Within r²SCAN, glassy Zr67Cu28Al5 (remark: a learned potential made the glass; this method failed its lab check) is found to have a total thermal conductivity at 600 K of 9.73 W/m·K. Cu68N32 glass was studied in r²SCAN (remark: a learned potential made the glass; this method failed its lab check), where its total thermal conductivity at 600 K equals 3.98 W/m·K. glassy Ni50W24Ir14B12 was studied in r²SCAN (remark: a learned potential made the glass; this method failed its lab check), where its total thermal conductivity at 600 K equals 10.7 W/m·K. glassy W64Y36 was studied in r²SCAN (remark: a learned potential made the glass; the alloy has partly unmixed; this method failed its lab check), where its total thermal conductivity at 100 K equals 1.68 W/m·K, its total thermal conductivity at 150 K equals 2.39 W/m·K, its total thermal conductivity at 200 K equals 3.08 W/m·K, its total thermal conductivity at 250 K equals 3.77 W/m·K, its total thermal conductivity at 400 K equals 5.84 W/m·K and its total thermal conductivity at 500 K equals 7.24 W/m·K. Within r²SCAN, glassy Cu57Ta37Zr6 (remark: a learned potential made the glass; the alloy has partly unmixed; this method failed its lab check) is found to have a total thermal conductivity at 600 K of 10.2 W/m·K. glassy Ni50W15B35 was studied in r²SCAN (remark: a learned potential made the glass; this method failed its lab check), where its total thermal conductivity at 100 K equals 1.88 W/m·K, its total thermal conductivity at 150 K equals 2.69 W/m·K, its total thermal conductivity at 200 K equals 3.45 W/m·K, its total thermal conductivity at 250 K equals 4.19 W/m·K, its total thermal conductivity at 400 K equals 6.36 W/m·K and its total thermal conductivity at 500 K equals 7.82 W/m·K. Within r²SCAN, glassy Ca60Al40 (at.%) (remark: a learned potential made the glass; this method failed its lab check) is found to have a total thermal conductivity at 600 K of 6.85 W/m·K. glassy Ti32Zr26W24B18 was studied in r²SCAN (remark: a learned potential made the glass; this method failed its lab check), where its total thermal conductivity at 600 K equals 9.04 W/m·K. Within r²SCAN, Mo36Si17N47 glass (remark: a learned potential made the glass; this method failed its lab check) is found to have a total thermal conductivity at 600 K of 3.56 W/m·K. Within r²SCAN, glassy Ni68W5Si27 (remark: a learned potential made the glass; some cells are partly ordered; this method failed its lab check) is found to have a total thermal conductivity at 600 K of 11.5 W/m·K. Within r²SCAN, W62Zr21N17 glass (remark: a learned potential made the glass; some cells are partly ordered; this method failed its lab check) is found to have a total thermal conductivity at 100 K of 1.69 W/m·K, a total thermal conductivity at 150 K of 2.40 W/m·K, a total thermal conductivity at 200 K of 3.08 W/m·K, a total thermal conductivity at 250 K of 3.77 W/m·K, a total thermal conductivity at 400 K of 5.90 W/m·K and a total thermal conductivity at 500 K of 7.36 W/m·K. Within r²SCAN, glassy W76Zr24 (remark: a learned potential made the glass; some cells are partly ordered; this method failed its lab check) is found to have a total thermal conductivity at 100 K of 2.11 W/m·K, a total thermal conductivity at 150 K of 2.99 W/m·K, a total thermal conductivity at 200 K of 3.85 W/m·K, a total thermal conductivity at 250 K of 4.70 W/m·K, a total thermal conductivity at 400 K of 7.27 W/m·K and a total thermal conductivity at 500 K of 9.01 W/m·K.